{"formula": "kesterite CuAgZnSnS4", "xc": "WC", "remark": "doubtful: it includes the strain energy of another functional's geometry", "mixing enthalpy with respect to I-4 Cu2ZnSnS4 and I-4 Ag2ZnSnS4 [meV per atom]": 8.609}